ordered WSe0.25Te1.75 (Cm, #8), neutral O_i defect, 24-site supercell by r²SCAN → calculated largest gap near EF 0.893 eV, calculated gap between the highest occupied and lowest unoccupied levels 0.893 eV
Al2NP (R3m, #160), O_N defect, sublattice concentration 1/7 by r²SCAN → lattice constant a 3.494 Å, c-axis length 17.19 Å, volume change per atom 1.957 %
Ni2PtFe(11-20) slab (P-6m2, #187), 6.6 Å slab by PBE → net magnetization 1.2 Bohr magnetons per atom
RbH2ZnOI3 (Cc, #9) by PBEsol → average nearest-neighbor distance around Zn (CN = 4) 2.615 Å
In (P63/mmc), (0001) surface, 8.3 Å film by r2SCAN+rVV10 → calculated band gap Eg 0.0 eV [experiment: bulk In (phase not stated): band gap = 0 eV (a metal, no gap)]
titanium(IV) oxide-II(0 0 1) slab, 7.4 Å slab by PBE → avg. NN distance rNN 1.857 Å, distance between the top and bottom atomic planes of the slab 6.452 Å, smallest interatomic separation 1.792 Å
AlGaSbAs (R3m, #160), Te_Sb defect, sublattice concentration 1/7 by r²SCAN → energy of substitution 0.5 eV
L10 FeNi(1 1 0) slab, 5.2 Å slab by r²SCAN → WF 4.6 eV
Fe2PtNi9 (P-3m1), (0001) surface, 6.2 Å film by r²SCAN → calculated band gap Eg 0.0 eV
Be4Se3S (P-43m) by LDA → energy of mixing ΔE_mix (reference states: BeSe and BeS, both in space group F-43m) 10.20 meV per atom
IrAsI (P3m1, #156), two-dimensional (2D) nanosheet, 3 ML by PBE+D3(BJ) (remark: doubtful) → thickness d from the bottommost to the topmost atom 13.62 Å
ordered Mo0.5W0.5S2 (Cm, #8) by PBE+D3(BJ) → average interlayer spacing 6.010 Å
Bi4PO4Cl (C2/m) by PBEsol → lowest ω_opt(Γ) (< 0 if imaginary) 25.42 cm^-1
CoIrSi2 (P2_1, #4) by PBE (remark: doubtful) → G_Hill 84.19 GPa, polycrystalline Young's modulus (Hill) 225.9 GPa, Hill-averaged Poisson ratio 0.341, longitudinal wave speed cL in a polycrystal 5.811 km s⁻¹, isotropic aggregate VS 2.851 km s⁻¹, θD from the mean sound velocity 412.8 K
VSiC2 (R3m, #160) by LDA → D(E) averaged from about 0.2 eV below to about 0.2 eV above EF 0.532 states/eV per atom, average vF 2.590 10⁵ m/s
ordered NbAs0.5P0.5(0 1 0) slab (Imm2, #44), 3.4 Å slab by PBEsol → VBM depth below vacuum 4.9 eV